Computed values

N12-SX predicts that the (112̄0) surface plane of CdS (R3m) (6.2 Å thick film) (remark: doubtful: it includes the strain energy of another functional's geometry) has a specific surface energy of 0.4 J m-2.
DFT-r2SCAN predicts that the (001) surface plane of roterbärite (BiPdCuSe₃) (20.0 Å thick film) has a specific surface energy of 0.3 J m-2.
optB88-vdW predicts that the (11-20) surface of Hf4InGaN2 (P-6m2) (6.4 Å film) (remark: doubtful: it includes the strain energy of another functional's geometry) has a specific surface energy of 2.0 J m-2.
DFT-r2SCAN predicts that the (010) surface plane of double perovskite ScCa₂SbO₆ (11.3 Å thick film) has a specific surface energy of 1.5 J m-2.
DFT-r2SCAN gives the (001) surface plane of Ni₃Ru₄ (C2/m) (22.8 Å thick film) a specific surface energy of 2.8 J m-2.
DFT-r2SCAN gives the (11-20) surface of Au3Ag3In2 (P3m1) (7.4 Å film) (remark: doubtful: it includes the strain energy of another functional's geometry) a specific surface energy of 0.6 J m-2.
DFT-r2SCAN predicts that the (100) surface plane of InAg₂ (Pnma) (11.9 Å thick film) has a specific surface energy of 0.8 J m-2.
PET-OMat-S (machine-learned potential) predicts that the (010) surface of HfPd6Zn5 (Cmmm) (18.1 Å film) has a specific surface energy of 1.1 J m-2.
DFT-r2SCAN predicts that the (110) surface plane of In₂AsBi (I4̄2d) (9.2 Å thick film) has a specific surface energy of 0.4 J m-2.
HSE03 gives the (010) surface plane of W₅V₄ (C2/m) (8.6 Å thick film) (remark: doubtful: it includes the strain energy of another functional's geometry) a specific surface energy of 3.3 J m-2.
DFT-HSE06 predicts that the (100) surface plane of CuMgCa (P4/nmm) (8.5 Å thick film) (remark: doubtful: it includes the strain energy of another functional's geometry) has a specific surface energy of 0.7 J m-2.
DFT-PBEsol predicts that the (112̄0) surface plane of Mg₅CaP₄ (P3̄m1) (6.3 Å thick film) has a specific surface energy of 1.0 J m-2.
PET-MAD-S 1.6 (machine-learned potential) gives the (010) surface plane of LuH₂O₂Cl (P2₁/m) (6.9 Å thick film) a specific surface energy of 0.6 J m-2.
PET-MAD-S 1.6 (machine-learned potential) gives the (100) surface plane of Zn₅Zr₂Sc (I4/mmm) (4.4 Å thick film) a specific surface energy of 1.6 J m-2.
rev-vdW-DF2 gives the (100) surface of VWRu (P4/nmm) (4.5 Å film) (remark: doubtful: it includes the strain energy of another functional's geometry) a specific surface energy of 3.4 J m-2.
PET-OMAD-S (machine-learned potential) gives the (101̄0) surface plane of ZnAg₂La (R3̄m) (7.9 Å thick film) a specific surface energy of 0.7 J m-2.
PET-OMAD-S (machine-learned potential) predicts that the (010) surface plane of BiIn₃Se (P2₁/m) (8.9 Å thick film) has a specific surface energy of 0.3 J m-2.
PET-OMAD-S (machine-learned potential) gives the (010) surface plane of Sn₄InSr (Immm) (14.0 Å thick film) a specific surface energy of 0.7 J m-2.
PET-OMat-S (machine-learned potential) gives the (100) surface of U2Pt2In (P4/mbm) (3.8 Å film) (remark: not the ground state) a specific surface energy of 1.3 J m-2.
MEAM (force field) gives the (112̄0) surface plane of Pd₃Co₅ (P3m1) (5.2 Å thick film) a specific surface energy of 2.0 J m-2.
r2SCAN+D4 predicts that the (10-10) surface of Rb2NaAs (P63/mmc) (9.3 Å film) (remark: doubtful: it includes the strain energy of another functional's geometry) has a specific surface energy of 0.4 J m-2.
DFT-HSE06 predicts that the (110) surface of Zr3Mn2Au (P4/mmm) (4.5 Å film) (remark: doubtful: it includes the strain energy of another functional's geometry) has a specific surface energy of 2.0 J m-2.
SevenNet-0 (machine-learned potential) gives the (112̄0) surface plane of Bi₂TbLi₃ (P3̄m1) (9.2 Å thick film) a specific surface energy of 0.6 J m-2.
DFT-r2SCAN gives the (100) surface plane of GaTi₃ (Pmmn) (9.2 Å thick film) a specific surface energy of 2.0 J m-2.